Calculated properties

DFT-HSE06 gives interstitial H near the interface of SiO2 on 4H-SiC(1-100) (2.0 Å into the 4H-SiC from interface 1, bonded to 1 C + 1 Si at charge +1, bonded to 1 C at charge -1) (remark: one site in one model; this method missed its lab check) an isotropic hyperfine coupling constant A_iso of the 29Si nucleus with the most spin density, charge state 0 of -499.4 MHz.
DFT-HSE06 gives H-decorated N_Si near the (001) Si–Al₂O₃ interface (in the silicon, 3.5 Å away from interface 1 with Al₂O₃, top (001) face) (remark: one site in one model; this method missed its lab check) an isotropic hyperfine coupling constant A_iso of the 29Si nucleus with the most spin density, charge state -1 of -255.1 MHz.
DFT-HSE06 gives interstitial H near the interface of SiO2 on Si(110) (7.7 Å into the Si from interface 1, bonded to 2 Si at charge +1, bonded to 1 Si at charge -1) (remark: one site in one model; this method missed its lab check) an isotropic hyperfine coupling constant A_iso of the 29Si nucleus with the most spin density, charge state 0 of -106.7 MHz.
DFT-HSE06 predicts that V_O near the interfaces of a HfO₂/SiO₂ bilayer on Si(110) (SiO₂ side of interface 1 between the upper Si(110) surface and amorphous SiO₂, depth 2.5 Å, site coordinated to 2 Si) (remark: one site in one model; this method missed its lab check) has an isotropic hyperfine coupling constant A_iso of the 29Si nucleus with the most spin density, charge state +1 of -1056.9 MHz.
DFT-HSE06 gives oxygen vacancy near the a-SiO₂/a-InGaZnO₄ interface (model 2) (0.5 Å from interface 2 in a-InGaZnO₄, coordinated by 2 In and 1 Si) (remark: one site in one model; this method missed its lab check) an isotropic hyperfine coupling constant A_iso of the 29Si nucleus with the most spin density, charge state +1 of -1002.6 MHz.
DFT-HSE06 predicts that a Si vacancy near the interface of HfO2 on Si(001) (0.3 Å into the Si from interface 1, the upper (001) face of Si against HfO2, at a site bonded to 2 O + 2 Si) (remark: one site in one model; this method missed its lab check) has an isotropic hyperfine coupling constant A_iso of the 29Si nucleus with the most spin density, charge state -3 of -456.4 MHz.
DFT-HSE06 predicts that missing O atom near the interface of a Si₂N₂O film on Si(001) (distance to interface 2 = 1.8 Å, in a-Si₂N₂O, Si coordination number 2) (remark: one site in one model; this method missed its lab check) has an isotropic hyperfine coupling constant A_iso of the 29Si nucleus with the most spin density, charge state +1 of -956.5 MHz.
DFT-HSE06 predicts that a Si monovacancy near the interface between Si₃N₄ and Si(001) (2.5 Å on the Si side of interface 2, site bonded to 4 Si atoms) (remark: one site in one model; this method missed its lab check) has an isotropic hyperfine coupling constant A_iso of the 29Si nucleus with the most spin density, charge state -1 of -87.3 MHz.